Calculations on AgAuTi6 in F4132, No. 210 (superlattice, 2/2 stacking) with PBEsol yield a volume of 16.1 Å³ per atom. Calculations on AlMo4N2Ru in P-6m2, No. 187 (superlattice, 1/1 stacking) with r²SCAN yield a volume of 12.6 Å³ per atom.